Computed values

According to DFT-LDA, the (11-20) surface plane of trigonal Ca2Cu3 in P-3m1 (film 8.2 angstroms in thickness) has a density of states within about 0.2 eV of the Fermi level of 0.588 states/eV per atom. According to r2SCAN meta-GGA, rhombohedral LuLaO2 in R-3m has a density of states within about 0.2 eV of the Fermi level of 0.185 states/eV per atom. At the r2SCAN meta-GGA level, the (110) surface plane of tetragonal LaScAl2 in P4/mmm (film 7.5 angstroms in thickness) shows a density of states within about 0.2 eV of the Fermi level of 1.002 states/eV per atom. At the r2SCAN meta-GGA level, the (010) surface of Pd6Cu5Ge in Cmmm (6.3 Å film) (remark: doubtful) shows a density of states within about 0.2 eV of the Fermi level of 0.371 states/eV per atom. According to HISS+SOC, the (110) surface plane of tetragonal Ru2RhAl3 in P4/mmm (film 8.4 angstroms in thickness) has a density of states within about 0.2 eV of the Fermi level of 0.335 states/eV per atom. At the r2SCAN meta-GGA level, the (110) surface plane of cubic HfZrRuRh in F-43m (film 9.1 angstroms in thickness) shows a density of states within about 0.2 eV of the Fermi level of 0.510 states/eV per atom. At the r2SCAN+SOC level, the (001) surface of Ti3Rh in Cmcm (4.4 Å film) shows a density of states within about 0.2 eV of the Fermi level of 1.406 states/eV per atom. At the HSE06 hybrid DFT level, the (0001) surface plane of hexagonal MoIr3 in P6_3/mmc (film 6.6 angstroms in thickness) shows a density of states within about 0.2 eV of the Fermi level of 0.427 states/eV per atom. At the HSE06 hybrid DFT level, a (100)-cut slab of SrMg2PtGa (t ≈ 9 Å, outermost Ga atoms replaced with Si) (remark: doubtful) shows a density of states within about 0.2 eV of the Fermi level of 0.496 states/eV per atom. At the r2SCAN meta-GGA level, the (010) surface of Ni2Zr3Ge4 in C2/m (8.0 Å film) shows a density of states within about 0.2 eV of the Fermi level of 0.464 states/eV per atom. At the BLYP level, the (010) surface of ZrTaC2 in C2/m (8.0 Å film) shows a density of states within about 0.2 eV of the Fermi level of 0.360 states/eV per atom. At the DFT (PBEsol) level, a (001)-cut slab of BaAuGa2 (thickness: approx. 14 Å, indexing: ordered cell) shows a density of states within about 0.2 eV of the Fermi level of 0.561 states/eV per atom. According to MS-PBEl, the (10-11) surface plane of hexagonal ZrCr6Ge6 in P6/mmm (film 11.5 angstroms in thickness) has a density of states within about 0.2 eV of the Fermi level of 0.725 states/eV per atom. At the HSE12 level, a (010)-cut slab of Hf3Pd2NiGaAl2 (thickness ≈ 12 Å, indexed as {10-10} in the underlying hexagonal cell, Pt substituted for the outermost Pd) shows a density of states within about 0.2 eV of the Fermi level of 0.321 states/eV per atom. According to DFT (PBEsol), a (10-11)-cut slab of Ba2Sr7 (parent-cubic {811} orientation, thickness of about 10 Å, with replacement of the outermost strontium by europium) has a density of states within about 0.2 eV of the Fermi level of 1.458 states/eV per atom, a spin polarisation near the Fermi level of 5.85 % and a largest spin moment on one atom of 7.165 μB. According to mTASK, tetragonal Hf5Ru4Ni in P4/mmm has a density of states within about 0.2 eV of the Fermi level of 0.523 states/eV per atom. According to DFT (PBEsol), the (100) surface plane of orthorhombic La2Ni2Zn in Immm (film 8.6 angstroms in thickness) has a density of states within about 0.2 eV of the Fermi level of 1.022 states/eV per atom. At the HSE06 hybrid DFT level, the (10-10) surface plane of hexagonal Mg2Cu3P in P6_3/mmc (film 12.9 angstroms in thickness) shows a density of states within about 0.2 eV of the Fermi level of 0.156 states/eV per atom. At the r2SCAN meta-GGA level, the (110) surface of Zr4AgZn in P4/mmm (9.2 Å film) shows a density of states within about 0.2 eV of the Fermi level of 1.084 states/eV per atom. According to r2SCAN+D3(BJ), the (10-10) surface of Sc3Pd2Zn3 in P-62m (11.9 Å film) has a density of states within about 0.2 eV of the Fermi level of 0.769 states/eV per atom. At the DFT-LDA level, tetragonal PuPt2Si2 in P4/nmm (remark: not the ground state) shows a density of states within about 0.2 eV of the Fermi level of 2.344 states/eV per atom, a spin polarisation near the Fermi level of 77.48 % and a largest spin moment on one atom of 4.909 μB. At the DFT (PBEsol) level, BaZn in Pm-3m shows a density of states within about 0.2 eV of the Fermi level of 0.737 states/eV per atom and a mean Fermi velocity of 6.332 10⁵ m/s. At the r2SCAN+D3(BJ) level, full-Heusler ScAu2Al shows a density of states within about 0.2 eV of the Fermi level of 0.421 states/eV per atom and a mean Fermi velocity of 7.379 10⁵ m/s. According to DFT (PBEsol), the (001) surface plane of orthorhombic TiNb2Ge6 in C222 (film 6.8 angstroms in thickness) has a density of states within about 0.2 eV of the Fermi level of 1.036 states/eV per atom.